Simulation summary

Calculations on PtIr$_2$TiSi$_4$ in Pm, No. 6 (-3% uniaxial strain along [010]) with PET-OMat-S (machine-learned potential) yield a mean atomic volume of 15.4 Å³ per atom. With PBE+D3(BJ), we obtain for B1 germanium carbide a mean atomic volume of 10.2 Å³ per atom. With optB88-vdW, we obtain for Cu$_3$Mg$_2$O$_5$ in Imm2, No. 44 a mean atomic volume of 11.9 Å³ per atom. Calculations on cubic double perovskite TaBiBa$_2$O$_6$ (+1.5% uniaxial strain along [001]) with GGA-PBE yield a lowest zone-center optical phonon frequency (negative if imaginary) of -138.2 cm^-1. Calculations on MnNiGeSn in F-43m, No. 216 with AM05 yield a heat of formation of 0.29 eV atom⁻¹. With DFT-LDA, we obtain for HgZn2O3 in P3m1 a mean atomic volume of 13.0 Å³ per atom. Calculations on ZnAl6SiN8 in Pm (+1.5% biaxial strain in the (010) plane) with GGA-PBE (remark: without LO-TO splitting) yield a top zone-centre optical mode of 831 cm^-1. With PW91, we obtain for AlIn$_4$As$_3$Sb$_2$ in Cm, No. 8 (remark: doubtful: it includes the strain energy of another functional's geometry) a heat of formation of -0.21 eV atom⁻¹. With PET-MAD-S 1.6 (machine-learned potential), we obtain for Mg4HfN4 in P-43m an isotropic aggregate V$_P$ of 7.172 km/s, a polycrystalline shear wave velocity of 4.199 km/s and a Debye temperature from elastic wave velocities of 590.4 K. Calculations on Sn$_2$YNaO$_6$ in P4/mmm, No. 123 with HSE06@PBE yield a calculated band gap E$_g$ of 3.25 eV. With GGA-PBE, we obtain for TaNbC$_2$ in P4/mmm, No. 123 a ρ of 11.00 g/cm³, an average nearest-neighbor distance of 2.234 Å, a length of lattice vector a of 3.172 Å, a lattice parameter c of 4.468 Å and an average distance from the Nb site to its 6 nearest neighbors of 2.240 Å. Calculations on Ni$_2$PAs in Amm2, No. 38 with MACE-MPA-0 (machine-learned potential) yield a total energy minus that of the Amm2 configuration in which 39% of pairs are unlike of 11.75 meV atom⁻¹. With DFT-LDA, we obtain for wurtzite H$_4$NF (-0.5% biaxial strain in the (0001) plane) a length of lattice vector a of 4.320 Å, a lattice parameter c of 7.085 Å, a ρ of 1.074 g/cm³, an average nearest-neighbor distance of 1.147 Å, a shortest H–neighbor distance in the first coordination shell of 1.059 Å and a longest H–X distance (X = first-shell neighbor) of 1.059 Å. Measurements on unstrained H4NF (solid, P63mc) find a density of 1.015 g/cm³ (printed as specific gravity). Measurements on unstrained H4NF (wurtzite (B4), P63mc) find a = 4.441, c = 7.173 Å. Calculations on HgCdSTe in Pmm2, No. 25 with PET-OMAD-S (machine-learned potential) yield a mean atomic volume of 29.5 Å³ per atom. With PET-OMat-S (machine-learned potential), we obtain for Al$_7$In in P4/mmm, No. 123 a lowest zone-center optical phonon frequency (negative if imaginary) of 78.04 cm^-1. With DFT-LDA, we obtain for In$_3$Ni$_2$ in P-3m1, No. 164 (+2% biaxial strain in the (0001) plane) a density of states N(E) averaged over approximately E$_F$ ± 0.2 eV of 0.356 states/eV per atom and a mean in-plane stress (negative in compression) of 4.069 GPa.